Simulation summary

LAK on r2SCAN+rVV10 geometries gives nitrogen-doped γ-InSe, R3m, with N substituting for 2% of the Se atoms (3.4×10²⁰ /cm³) (layered bulk, q = 0 dopants in a periodic supercell, site adjacent to 3 In on the −z side of its layer, cell fixed at the host r2SCAN+rVV10 lattice, dopant site 3m, spin-orbit coupling not included) (remark: not checked against measurements; another form is close in energy, and other methods may prefer it; its carriers are neither clearly free nor bound) a computed occupied–unoccupied gap of the doped cell on the sampled k-grid of 0.109 eV.
HSE06 on r2SCAN+rVV10 geometries predicts that 2H-MoS2 (P63/mmc) doped on the S site to O/(O + S) = 6.25% (2.3×10²¹ cm⁻³) (layered bulk crystal, periodic neutral dopants, pristine r2SCAN+rVV10 cell, no SOC) (remark: not checked against measurements; other states lie between the host-like edges) has a computed occupied–unoccupied gap of the doped cell on the sampled k-grid of 1.116 eV.